Computed values

Calculations on Pd3InSi4 (C2/m, #12) with DFT-r2SCAN yield an average volume per atom of 17.4 A^3/atom.